Simulation summary

Task: estimate the SevenNet-0 (machine-learned potential) result for Fᵢ (q = 0) in hexagonal MgZnO₂ (P6̄m2) (32 atoms per supercell, pure elements as reference).
Answer: E_f -1.09 eV

Q: What does r²SCAN+D3(BJ) give for Se_S (q = 0) in triclinic W₂SSe₃ (P1̄) (24 atoms per supercell, pure elements as reference)?
A: The E_f is 0.54 eV.